Computed values

| compound | case | method | remark | lowest segregation energy relative to an interstitial site in bulk WSi2 (negative = favored) [eV] |
|---|---|---|---|---|
| interstitial boron at the commensurate interface between tetragonal-phase WSi2(110) and silicon-terminated 3C-SiC(111) | 1 solute per 0.71 nm², 4:9 surface unit cell match, twist angle 0.2°, SiC strain -1.7% and -2.5% | RPBE | not checked against measurements; an idealized interface, with no sites tried inside the SiC | -2.08 |